Calculated properties

Crystal & Space group & Case & Theory & Remark & Result & observed \\
\hline
BiIn & - & (100) slab, thickness of about 10 Å, with substitution of the outermost Bi by As & LDA & - & theoretical energy band gap 0.0 eV & - \\
ordered Mg0.5Zn0.5O & R-3m & neutral Mg vacancy, in-plane biaxial strain of -1.6%, (0001) orientation (pseudocubic {111}), 28-atom simulation cell & PBE & doubtful: the moment doesn't fit the electron count, so bands are partly filled on this k-mesh & total spin moment per cell 1.059 μB; maximum spin magnetic moment on a single atom 0.088 μB & - \\
(11-20)-oriented LiORb surface & P63/mmc & 5.1 Å thick film & LDA & - & surface energy per unit area 0.5 J/m^2 & - \\
TaMoSe4 & P-6m2 & neutral Mo vacancy, 24-atom cell, from the pure elements & PET-OMat-S (machine-learned potential) & doubtful: it includes the strain energy of another functional's geometry & formation energy 4.7 eV & - \\
CSZn3 & R32 & neutral S vacancy, supercell size: 30 atoms & HSE06@PBE & - & theoretical largest energy gap near the Fermi level 1.538 eV; theoretical energy of the lowest unoccupied state relative to the highest occupied state 1.538 eV & - \\
ordered Zr0.5Ti0.5O2 & Pmc21 & neutral Ti vacancy, 24-atom cell, μ_i = μ_i(pure element) & optB86b-vdW & doubtful: it includes the strain energy of another functional's geometry & formation energy 15.6 eV & - \\
(0001)-oriented Nb3Te4 surface & P63/m & 3.6 Å thick film & PBE & - & ⟨d_NN⟩ 2.752 Å; geometric slab thickness excluding atomic radii 5.129 Å; smallest interatomic separation 2.748 Å & - \\
HfZrO4 & P-4m2 & - & PBE & - & unit cell dimension a 3.608 Å; lattice constant c 5.247 Å & - \\
Ga3Al2As5 & Cm & Fe substituting for Ga (site 1 of 3), 1 in 9 & LDA & doubtful: the moment doesn't fit the electron count, so bands are partly filled on this k-mesh & total spin moment per cell 3.83 μB; maximum spin magnetic moment on a single atom 2.970 μB & - \\
(010)-oriented GeSi4Sn surface & Cm & 6.0 Å thick hydrogen-passivated film & PBEsol & - & distance between the slab's top and bottom atomic planes, not counting H 4.088 Å; smallest separation between two non-hydrogen atoms 2.342 Å & - \\
Th2Cu & I4/mcm & (101) surface, 11.1 Å film & r²SCAN+D3(BJ) & - & DOS near E_F (about ±0.2 eV) 1.127 states/eV per atom & - \\
(100)-oriented Al3Hf2 surface & Fdd2 & 9.5 Å thick film & r2SCAN & - & DOS near E_F (about ±0.2 eV) 0.643 states/eV per atom & - \\
BiKO3 & R-3c & - & PBE & doubtful: the gap is so narrow that the bands may be crossed or inverted & theoretical energy band gap 0.1 eV & BiKO3 (phase not stated): band gap 2.04 eV \\
MgGeP2 & Pna21 & (010) surface, 4.1 Å film & PET-MAD-S 1.6 (machine-learned potential) & - & surface energy per unit area 0.6 J/m^2 & - \\
Ga5As3Sb2 & Cm & - & PBE & - & average volume per atom 26 A^3/atom & - \\
GaSeTeTl & Fmmm & - & PET-OMAD-S (machine-learned potential) & - & ΔE_f -0.4 eV/atom & - \\